hybrid DFT (HSE06) gives the (110) facet of Bi₂OSF₂ [Pmc2₁] (10.3 Å film) a theoretical bandgap of 3.34 eV. hybrid DFT (HSE06) gives PtAg₂Cu₅ [Cm] a theoretical bandgap of 0.00 eV. hybrid DFT (HSE06) predicts that La₃In₂Ga [P-3m1] has a theoretical bandgap of 0.00 eV. r2SCAN+D3(BJ)-ATM predicts that the (110) facet of Sc₄Zr₅ [I4/mmm] (6.7 Å film) has a theoretical bandgap of 0.00 eV. hybrid DFT (HSE06) predicts that PuOCl [P4/nmm] (remark: doubtful) has a theoretical bandgap of 1.46 eV. r2SCAN+rVV10 predicts that the (10-10) facet of Sc₄PdNi₃ [R-3m] (6.5 Å film) has a theoretical bandgap of 0.00 eV. PBE0 predicts that Ba₂MgBi₂ [Ibam] has a theoretical bandgap of 1.71 eV. DFT (r2SCAN) predicts that the (001) facet of Co₂Ni₈Zn [C2/m] (10.6 Å film) has a theoretical bandgap of 0.00 eV.